Computed values

Task: estimate the r2SCAN on r2SCAN+rVV10 geometries result for a C atom (in C5HF6O2; bonded to H and 2 C) of reacted hexafluoroacetylacetone (enol) (split into C5HF6O2 (on Ga and N) and H (on N)) on clean (10-10)-oriented GaN surface (surface coverage 1.01 nm⁻²) (remark: other products may be lower).
Answer: ground-state QTAIM charge of C 0.09 e, atoms-in-molecules (AIM) charge on C with the core vacancy present and its charge counted -1.17 e and Bader electron gain ΔN of the adsorbate in response to core ionization (overestimates the transferred charge) 0.26

Q: What does r2SCAN on r2SCAN+rVV10 geometries give for a C atom (bonded to 3 H and N; one of 2 alike) of intact adsorbed SiMe3(NMe2) on clean Si(111) 2×2, adatom/rest-atom reconstructed (surface coverage 0.65 nm⁻²) (remark: the real surface's full reconstruction is left out)?
A: The ground-state QTAIM charge of C is 0.27 e, the atoms-in-molecules (AIM) charge on C with the core vacancy present and its charge counted is -0.83 e and the Bader electron gain ΔN of the adsorbate in response to core ionization (overestimates the transferred charge) is 0.18.